{"compound": "Cu4AlSi", "space_group": "Amm2", "method": "r2SCAN", "bulk modulus [GPa]": 151}
{"compound": "ScAg8As", "space_group": "Cmcm", "method": "r2SCAN", "bulk modulus [GPa]": 98}
{"compound": "ScGeSbTe4", "space_group": "Pnma", "method": "derived from AMSET without the carriers' screening of phonons (r2SCAN's bands fitted to HSE06's, with spin-orbit coupling), and from the phonons' Boltzmann equation (r2SCAN+rVV10)", "peak p-type ZT at 900 K with the lattice thermal conductivity scaled from 300 K": 0.9}
{"compound": "Pd7Au2O10", "space_group": "I41", "system": "(130) surface plane", "method": "r2SCAN", "surface formation energy [J m-2]": 1.27}
{"compound": "ZnGa6SiAs8", "space_group": "F-43m", "system": "(311) surface", "method": "r2SCAN", "surface formation energy [J m-2]": 0.91}
{"compound": "AlB4P4N", "space_group": "R3m", "method": "HSE06", "smallest HSE06 direct gap between the first and second conduction bands near the band edge (up to 5 eV) [eV]": 0.34}
{"compound": "Hg2CdZnSeS3", "space_group": "P1", "method": "r2SCAN+rVV10", "magnetization M [μB per atom]": 0.00}
{"compound": "YNbCo2Sb2", "space_group": "P-4m2", "system": "temperature: 300", "method": "r2SCAN", "max. principal κ_L (300 K, BTE, r2SCAN) [W m⁻¹ K⁻¹]": 11.70, "direction-averaged phonon thermal conductivity of the isotopically pure crystal at 300 K from the Boltzmann transport equation with r2SCAN [W m⁻¹ K⁻¹]": 11.32, "four-phonon contribution to the total scattering rate of heat-carrying phonons at 300 K (BTE, r2SCAN) [%]": 5.5, "MFP below which phonons contribute 50% of κ_lat at 300 K (r²SCAN, BTE) [nm]": 23.4, "BTE-calculated LTC along the a axis at 300 K using r2SCAN [W m⁻¹ K⁻¹]": 11.70, "lattice thermal conductivity along the b axis at 300 K (BTE, r2SCAN) [W m⁻¹ K⁻¹]": 11.70}
{"compound": "PtZn3", "space_group": "Pm-3m", "system": "(211) surface", "method": "r2SCAN", "surface formation energy [J m-2]": 1.13}
{"compound": "Sc4GeS3", "space_group": "P4/mmm", "method": "r2SCAN", "ρ(300 K) [μΩ-cm]": 39.5}
{"compound": "PtCu3Ga4Al4", "space_group": "P-43m", "method": "r2SCAN", "hyperbolic bandwidth [eV]": 0.00, "chroma √(a*² + b*²)": 17, "lightness index L*": 74, "colour coordinate a*": 16, "CIE b*": -6, "lowest principal plasma energy [eV]": 7.31}
{"compound": "Zr2N2Te", "space_group": "P-3m1", "method": "r2SCAN", "magnetization M [μB per atom]": 0.00}
{"compound": "CaMn(CO3)2", "space_group": "R-3", "method": "r2SCAN+U", "lowest optical phonon frequency [cm^-1]": 122}
{"compound": "Th3P4-type titanium(IV) nitride", "space_group": "I-43d", "system": "temperature: 300, carriers: electrons, doping: 19", "method": "r2SCAN", "thermoelectric power factor (PF) anisotropy ratio, best/worst axis, with electron doping optimised for the best axis (AMSET, T = 300 K)": 1.0, "maximum n-type thermoelectric figure of merit at 300 K for an assumed κ_L": 0.64, "deformation potential constant E_1 for electrons [eV]": 1.8, "high-frequency dielectric constant used as input to AMSET": 17.2, "ε_s (AMSET input)": 77.3}
{"compound": "K3TaNb2(BO3)6", "space_group": "P-1", "system": "(0001) surface, another cut", "method": "r2SCAN", "remark": "may be polar", "surface formation energy [J m-2]": 0.85}
{"compound": "Ba7(O2)8", "space_group": "I4/mmm", "method": "r2SCAN+rVV10", "mean atomic volume [Å3/atom]": 17.1}
{"compound": "V6PtZn", "space_group": "Pm-3", "method": "r2SCAN", "mean atomic volume [Å3/atom]": 13.6}
{"compound": "Pb4Te3S", "space_group": "R-3m", "system": "temperature: 600, bands: hse06, carriers: holes, doping: 19", "method": "perturbation theory (r2SCAN)", "high-frequency dielectric constant used as input to AMSET": 21.0}
{"compound": "BaGa2O4", "space_group": "P21", "method": "r2SCAN", "enthalpy of formation [eV per atom]": -2.43}
{"compound": "La2PbSe", "space_group": "P4/mmm", "system": "wavelength: 633, thickness: 10", "method": "r2SCAN, for the best-conducting or the mean polarisation", "remark": "above a zero of ε1 at 0.41 eV that is too damped to count", "lowest plasmon resonance energy (max-conductivity or avg. polarization) [eV]": 11.32}
{"compound": "Mg2ZnV2O8", "space_group": "I-4", "system": "temperature: 300, mass of: Zn, mass: 24.3", "method": "Boltzmann equation in the hybrid HSE06, with Zn's mass set to 24.3", "relative coherence contribution to the lattice thermal conductivity at 300 K (BTE, HSE06, mass of one element modified) [%]": 61.48, "four-phonon scattering fraction for heat-carrying phonons at 300 K (BTE, HSE06, one element's mass changed) [%]": 17.8, "κ_L-weighted median phonon MFP at 300 K (HSE06 BTE, one element's atomic mass modified) [nm]": 4.1, "a-axis lattice thermal conductivity at 300 K (BTE, HSE06, atomic mass of one element modified) [W m⁻¹ K⁻¹]": 1.85, "b-axis lattice thermal conductivity κ_lat at 300 K with mass substitution on one element (HSE06, phonon BTE) [W m⁻¹ K⁻¹]": 1.85, "lattice thermal conductivity along the c axis at 300 K (BTE, HSE06) with the atomic mass of one element altered [W m⁻¹ K⁻¹]": 1.10}
{"compound": "Sr2SbI", "space_group": "R-3m", "system": "temperature: 900, bands: hse06, carriers: electrons, doping: 19", "method": "AMSET without the carriers' screening of phonons (r2SCAN's bands fitted to HSE06's, with spin-orbit coupling)", "AMSET thermopower at n = 10¹⁹ cm⁻³ and T = 900 K [μV/K]": -443, "AMSET-calculated power factor (PF) at 900 K, maximised over electron concentration [μW/(cm K²)]": 13.4, "peak n-type thermoelectric power factor S²σ at 900 K along the most favorable axis, from AMSET [μW/(cm K²)]": 14.0, "thermoelectric power factor (PF) anisotropy ratio, best/worst axis, with electron doping optimised for the best axis (AMSET, T = 900 K)": 1.1, "maximum n-type thermoelectric figure of merit at 900 K for an assumed κ_L": 0.69}
{"compound": "V2Mo3O14", "space_group": "P1", "method": "r2SCAN+U", "calculated direct gap E_g^dir [eV]": 1.91}
{"compound": "AlSiCN", "space_group": "R3m", "system": "temperature: 300, grain: 2", "method": "Boltzmann equation in r2SCAN", "average lattice thermal conductivity at 300 K from the Boltzmann transport equation with r2SCAN [W m⁻¹ K⁻¹]": 258.95, "lattice thermal conductivity along the least conductive direction at 300 K (BTE, r2SCAN) [W m⁻¹ K⁻¹]": 220.37, "lattice thermal conductivity anisotropy ratio κ_max/κ_min at 300 K (BTE, r2SCAN)": 1.26, "average phonon broadening relative to mode frequency at 300 K from the BTE with the r2SCAN functional [%]": 0.16, "proportion of κ_L due to wave-like phonon tunnelling at 300 K (Boltzmann equation, r2SCAN) [%]": 0.21, "direction-averaged κ_L (r2SCAN, phonon BTE, 300 K, grain size 2 nm) [W m⁻¹ K⁻¹]": 4.67}
{"compound": "HfTa2TeO10", "space_group": "I-4m2", "method": "HSE06", "magnetization M [μB per atom]": 0.00}
{"compound": "GaSiSe", "space_group": "R-3m", "system": "(0001) surface plane", "method": "r2SCAN+D4", "surface formation energy [J m-2]": 0.11}
{"compound": "CuHfO3", "space_group": "P21/c", "method": "r2SCAN+U", "modulus of rigidity [GPa]": 70, "Young's modulus E [GPa]": 186}
{"compound": "ZnPbP8", "space_group": "P21/m", "method": "r2SCAN", "magnetization M [μB per atom]": 0.00}
{"compound": "Ti3VB6", "space_group": "Amm2", "method": "r2SCAN", "ρ [g/cc]": 4.79, "formation energy ΔE_cp relative to the most competing phases [meV atom⁻¹]": 7, "cohesive energy E_c [eV per atom]": 6.61, "total density of states (TDOS) at E_F [per eV per atom]": 0.26}
{"compound": "LaCu2Ga8", "space_group": "I4/mmm", "method": "r2SCAN", "calculated energy gap [eV]": 0.00}
{"compound": "CsCl-type osmium monosilicide", "method": "HSE06, intrinsic part, bands filled at 300 K", "intrinsic spin Hall conductivity calculated with HSE06 [ħ/e S/cm]": -210, "HSE06 spin Hall conductivity with spin polarization parallel to the spin current [ħ/e S/cm]": 0}
{"compound": "Te2Se", "space_group": "P21212", "method": "r2SCAN", "ρ [g/cc]": 5.01, "formation energy ΔE_cp relative to the most competing phases [meV atom⁻¹]": 37, "cohesive energy E_c [eV per atom]": 2.33}